Computed values

crystal; symmetry; functional; remark; highest optical phonon frequency at Γ [cm⁻¹]
IrNiP; P4/nmm, No. 129; MACE-MPA-0 (machine-learned potential); without LO-TO splitting; 424
Co2InGe; Fm-3m; GGA-PBEsol; without LO-TO splitting; 216
Au5Cu3; I4mm, No. 107; GGA-PBEsol; without LO-TO splitting; 207
Ti3MoAl2; Cmmm, No. 65; EAM (force field); without LO-TO splitting; 293